First-principles data

pristine ruthenium (0001) substrate, surface Ru atom (bonded to 9 Ru, and to Co of the adsorbate; level with the adsorbate-free surface's top heavy atom; one of 3 alike) beside the adsorbed product of the step Co(C5H5)(CO)* → Co(C5H5)* + CO* (earlier: CoCp(CO)2 dissociates at its bond to CO), 0.99 nm⁻² coverage
functional: r2SCAN on r2SCAN+rVV10 geometries
remark: not fully relaxed in its magnetic state; may be in another magnetic state; the product may have lower forms
ground-state q<sub>Bader</sub>(Ru): -0.04 e
Bader charge of Ru with the core hole (hole charge included): -0.34 e

MoC (molybdenum monocarbide) (P-6m2, #187), migration of the ruthenium interstitial
functional: r2SCAN
Bader charge on Ru at the saddle point: -0.24 e
μ(Ru) at the transition state: 0.0 μB
transition-state relaxation volume: 22.2 Å3
shortest Ru-C interatomic distance at the saddle point: 1.94 angstrom
shortest Ru-Mo interatomic distance at the saddle point: 2.29 angstrom